crystal; case; functional; remark; minimum resonant phonon-scattering frequency, sharp or broad, from the phase shifts δ(ω) [THz]
Ge; Cr_Ge center, charge-neutral, N↑ − N↓ = 2; HSE06 (partly with r2SCAN force constants) + T-matrix; "not checked against measurements; leaves out scattering by the defect's spin or reorientation; from a small supercell, whose images affect the defect strongly"; 1.9
GaP; vacant P lattice site, q = +3; HSE06 (partly with r2SCAN force constants) + T-matrix; "not checked against measurements; the defect's scattering is probably a little low; a charged defect's resonance can depend on the cell's size; a lower structure may have been missed; this charge state may not be the stable one"; 2.9